Simulation summary

| crystal | system | functional | remark | shortest bond from adsorbate Mo to surface Mo [Å] | shortest bond from adsorbate N to surface Mo [Å] | shortest bond from adsorbate Cl to surface Mo [Å] | longest C-C bond length within the adsorbate [Å] | longest Mo-N bond length within the adsorbate [Å] | C-N bond length within the adsorbate [Å] |
|---|---|---|---|---|---|---|---|---|---|
| Mo((CH3)3CN)2Cl2 adsorbed on Mo(110) precovered with 9.1 O per nm² | slab area 1.75 × 10⁻¹⁴ cm² per cell | rev-vdW-DF2 | an adsorbed state may be short-lived; it may split as it lands | 2.56 | 2.02 | 2.56 | 1.54 | 1.95 | 1.49 |